With r2SCAN, we obtain for the (101) surface of Hf3Zr2N4 (C2/m) an adsorption energy of whole H2 in r2SCAN of -0.18 eV. Calculations on SiTeY2(10-14) surface (R-3m) with r2SCAN yield an adsorption energy of whole H2 in r2SCAN of -0.18 eV. Calculations on SSe5Y6(1 3 1) surface (C2/m) with r2SCAN yield an adsorption energy of whole H2 in r2SCAN of -0.12 eV. With r2SCAN, we obtain for GeRh(0 1 1) surface (Pnma) an adsorption energy of whole H2 in r2SCAN of -0.14 eV. With r2SCAN, we obtain for C3Ce2Ni5(0 0 1) surface (P4/mbm) an adsorption energy of whole H2 in r2SCAN of -0.17 eV. Calculations on MgSSeZn(11-20) surface (P3m1) with r2SCAN yield an adsorption energy of whole H2 in r2SCAN of -0.14 eV. With r2SCAN, we obtain for CsCl-type InLa(1 1 0) surface an adsorption energy of whole H2 in r2SCAN of -0.12 eV. Calculations on CaIn5O8(1 0 0) surface (P4332) with r2SCAN yield an adsorption energy of whole H2 in r2SCAN of -0.09 eV.